Simulation summary

DFT-HSE06 run on monoclinic HfO₂ [P2₁/c], barium–zirconium complex (Ba(Hf)–Zr(Hf)), charge -1, spin 1/2, about C1 symmetry, nucleus: Zr with 7 O at 1.93 to 2.28 Å, part of the defect, 4.68 Å from the atom with the most spin (remark: this charge is never the stable one; the isotropic part lacks core polarization) finished: Zr-91 spin-dipolar hyperfine constant A_dip (A∥ = A_iso + 2A_dip) = -0.08 MHz
BEEF-vdW on rev-vdW-DF2 geometries run on adsorbate-free Ag(111) surface, ordered monolayer of the carboxylic acid C12H22O2 (R-COOH → RCOO* + ½ H2, R = undec-10-enyl), 2-molecule cell, 3.97 molecules/nm² (remark: not checked against measurements) finished: monolayer formation energy per molecule from the uncoated substrate and the vapor (negative values favorable) = -0.68 eV, bare-surface work function Φ0 = 4.67 eV
rev-vdW-DF2 run on a-InGaZnO₄ terminated by OH at an areal density of 6.9 nm⁻², band of the Ga-O stretch of OH bonded to Ga and In (2 modes per cell) at the reacting site after the step O-GaMe2* + H2O → O-GaMe(OH)* + CH4 (earlier: GaMe3 binds at O-H and loses Me as CH4), simulation cell of 1.2 nm² (remark: not checked against measurements; one small patch, and a learned potential made the glass; the product may have lower forms) finished: infrared intensity I⊥ (per cell, field perpendicular to the surface plane) = 63 km/mol
r²SCAN+rVV10 run on a-SiO₂ terminated by OH at an areal density of 4.1 nm⁻², band of the symmetric Mo-Cl stretch of Cl bonded to Mo (one mode per cell) at the reacting site after the step O-H* + O-MoOCl3* → (O)2MoOCl2* + HCl (earlier: MoOCl4 binds at O-H and loses Cl as HCl), simulation cell of 1.5 nm² (remark: one small patch, and a learned potential made the glass; the product may have lower forms) finished: mean bond length ⟨r⟩ of the stretching bonds = 2.308 Å, longitudinal interatomic force constant (Cartesian IFC) of the bond = 10.2 eV/Å²
harmonic transition-state theory on rev-vdW-DF2 run on reaction SiH4* + Cl* → SiH3* + HCl* on Ru/Si-terminated CsCl-type RuSi(110) precovered with 7.2 Cl per nm², A = 0.97 nm² (remark: this method missed its lab check on clean surfaces' barriers; the surface itself rearranges; the layer rearranges into a higher form than its reference, and a lower one may exist) finished: 200 °C forward rate constant per site at unit coverages, log10(k/s⁻¹) = 5.8, 300 °C forward rate constant per site at unit coverages, log10(k/s⁻¹) = 7.1, 400 °C forward rate constant per site at unit coverages, log10(k/s⁻¹) = 8.0
r²SCAN+rVV10 with PBEsol's Born charges and ε∞ run on Y-substituted perovskite SrZrO₃ (1 Y_Zr + 1 H_i per 8 f.u.), lowest-energy config. found, stress = 0, SG P1, pseudocubic a ≤ b ≤ c, single domain, 0 K, const. strain (remark: this method missed its lab check; the cell is polar, so this may be a frozen ferroelectric's response) finished: ⟨εs⟩ = 33.6, static dielectric constant along a = 32.9, static dielectric constant along b = 32.4, static dielectric tensor component εcc = 35.4
r²SCAN ΔSCF on r²SCAN+rVV10 geometries run on bare Ti(0001) slab, C atom (in C5H14NSi; bonded to 2 H and N, and to 3 Ti of the surface) of reacted SiMe3(NMe2) (split into C5H14NSi (on Ti) and H (on Ti)), coverage 0.84 × 10¹⁴ cm⁻² (remark: not checked against measurements; other products may be lower) finished: core-level C 1s binding-energy shift (relative to C bonded to 3 H and N in gaseous SiMe3(NMe2), after adding the adsorbate-free surface's work function) = -1.52 eV, initial-state C 1s CLS (ref.: C bonded to 3 H and N in gas-phase DMATMS, work function Φ of the adsorbate-free surface added) = 1.90 eV, final-state contribution to the C 1s core-level shift relative to C bonded to 3 H and N in gas-phase SiMe3(NMe2) (work function of the adsorbate-free surface added) = -3.42 eV
HSE06 on r²SCAN geometries run on amorphous 3:2:1 indium-gallium-zinc oxide, O atom (bonded to 2 In and 2 Ga; to 2 In and 1 Ga without the defect; 3.25 Å from the defect) at an O vacancy holding one H (charge -1; as H on metal; the missing O was bonded to 2 In and 1 Ga; nearest metals Ga at 1.7 Å, In at 1.8 Å, In at 2.2 Å, Ga at 3.1 Å and Ga at 3.4 Å) (remark: such values missed their lab check; a learned potential made the glass; it may ionize in a larger cell; metals trap two of the electrons, and in HSE06 such forms are almost never as stable as charge +1) finished: electric quadrupole coupling constant C_Q of the O-17 nucleus = -2.46 MHz
DFT-HSE06 run on MgO, aluminum–vacancy complex (Al(Mg)–Va(Mg)), charge +1, spin 1, about C2v symmetry, nucleus: Mg with 6 O at 2.05 to 2.14 Å, 2.14 Å from the atom with the most spin, mean of 4 alike (remark: the isotropic part lacks core polarization) finished: smallest-magnitude principal value of the ²⁵Mg hyperfine tensor = 0.84 MHz, principal value of A(²⁵Mg) with the second-largest magnitude = 1.16 MHz, ²⁵Mg HFC principal component Aii (largest in magnitude) = 1.20 MHz
RPBE//rev-vdW-DF2 run on MoO2(acac)2 adsorbed on Mo(321) precovered with 7.8 H per nm², 1.67 nm² cell, acac: acetylacetonate (remark: the same calculation in rev-vdW-DF2 missed its lab check on clean surfaces; an adsorbed state may be short-lived) finished: ΔΔE_ads vs. clean surface (positive = weaker binding) = 1.15 eV
r²SCAN on HSE06 geometries run on α-Al₂O₃ [R-3c], carbon–chlorine complex (C(O)–Cl(O)), charge 0, spin 1/2, about C1 symmetry, nucleus: Cl with 4 Al at 2.15 to 2.28 Å, part of the defect, 2.62 Å from the atom with the most spin (remark: the isotropic part lacks core polarization; in a test radical the isotropic part was over 25% off the all-electron value) finished: Fermi contact term for ³⁵Cl = 60.7 MHz, A_aniso(³⁵Cl) (A∥ = A_iso + 2A_aniso) = 7.08 MHz
DFT-HSE06 run on anatase TiO₂ [I4₁/amd], nitrogen–nitrogen complex (N(O)–N(O)), charge +1, spin 1/2, about Cs symmetry, nucleus: Ti with 5 O at 1.93 to 2.01 Å and 1 N at 2.05 Å, 2.05 Å from the atom with the most spin (remark: hardly checked against measurements for such a metal; this charge is never the stable one; the orbital term is left out, and may be large) finished: dipolar hyperfine constant T for ⁴⁷Ti (A∥ = a_iso + 2T) = 2.58 MHz